Calculated properties

gaseous Mn(CO)3, name: tricarbonylmanganese
functional: B2GP-PLYP-D3(BJ)//ωB97X-D3(BJ)
remark: the doublet is spin-contaminated, so the true gap may differ much; spin-contaminated
electronic energy of the doublet relative to the quartet: 0.50 eV

gaseous TiEtCl⁻, quartet, rearranged, anion of: chloro(ethyl)titanium
functional: PBE0-D3(BJ)//ωB97X-D3(BJ)
remark: the doublet is spin-contaminated, so the true gap may differ much; a ground state's spin is unsure
electronic energy of the doublet relative to the quartet: 0.15 eV

gaseous ReO2, name: rhenium dioxide
functional: PBE0-D3(BJ)//ωB97X-D3(BJ)
remark: the doublet is spin-contaminated, so the true gap may differ much
electronic energy of the doublet relative to the quartet: 0.30 eV

gaseous MoCp2⁺, quartet, cation of: bis(cyclopentadienyl)molybdenum
functional: PBE0-D3(BJ)//ωB97X-D3(BJ)
remark: the doublet is spin-contaminated, so the true gap may differ much
electronic energy of the doublet relative to the quartet: 0.57 eV

gaseous WCp2⁺, quartet, cation of: bis(cyclopentadienyl)tungsten
functional: PBE0-D3(BJ)//ωB97X-D3(BJ)
remark: the doublet is spin-contaminated, so the true gap may differ much
electronic energy of the doublet relative to the quartet: 0.55 eV

gaseous MoCpF2, name: (cyclopentadienyl)difluoromolybdenum
functional: r2SCAN-D4//ωB97X-D3(BJ)
remark: a ground state's spin is unsure
electronic energy of the doublet relative to the quartet: 0.09 eV

gaseous CoOCl2, name: dichlorooxocobalt
functional: B2GP-PLYP-D3(BJ)//ωB97X-D3(BJ)
remark: the doublet is spin-contaminated, so the true gap may differ much
electronic energy of the doublet relative to the quartet: 0.56 eV

gaseous CoMe2, name: dimethylcobalt
functional: ωB97M-V//ωB97X-D3(BJ)
electronic energy of the doublet relative to the quartet: 0.58 eV

gaseous RuCl2(OH), name: dichloro(hydroxo)ruthenium
functional: PBE0-D3(BJ)//ωB97X-D3(BJ)
remark: a ground state's spin is unsure
electronic energy of the doublet relative to the quartet: 0.19 eV

gaseous TaBr⁺, quartet, cation of: tantalum monobromide
functional: r2SCAN-D4//ωB97X-D3(BJ)
remark: the doublet is spin-contaminated, so the true gap may differ much
electronic energy of the doublet relative to the quartet: 0.32 eV

gaseous RhCl(OH), name: chloro(hydroxo)rhodium
functional: ωB97M-V//ωB97X-D3(BJ)
remark: the doublet is spin-contaminated, so the true gap may differ much
electronic energy of the doublet relative to the quartet: 0.36 eV

gaseous Mo(CO)(NH3)⁻, quartet, anion of: ammine(carbonyl)molybdenum
functional: r2SCAN-D4//ωB97X-D3(BJ)
remark: the doublet is spin-contaminated, so the true gap may differ much
electronic energy of the doublet relative to the quartet: 0.34 eV

gaseous RhS2, name: rhodium disulfide
functional: B2GP-PLYP-D3(BJ)//ωB97X-D3(BJ)
remark: the doublet is spin-contaminated, so the true gap may differ much; a ground state's spin is unsure; a species has a lower, rearranged form
electronic energy of the doublet relative to the quartet: 0.13 eV

gaseous Co(tmeda), name: (tetramethylethylenediamine)cobalt
functional: PBE0-D3(BJ)//ωB97X-D3(BJ)
remark: the doublet is spin-contaminated, so the true gap may differ much; a ground state's spin is unsure
electronic energy of the doublet relative to the quartet: 0.21 eV

gaseous NbMe⁺, quartet, cation of: methylniobium
functional: PBE0-D3(BJ)//ωB97X-D3(BJ)
remark: the doublet is spin-contaminated, so the true gap may differ much
electronic energy of the doublet relative to the quartet: 0.60 eV

gaseous Ru(CNMe)⁺, quartet, cation of: (methyl isocyanide)ruthenium
functional: r2SCAN-D4//ωB97X-D3(BJ)
remark: the doublet is spin-contaminated, so the true gap may differ much
electronic energy of the doublet relative to the quartet: 0.49 eV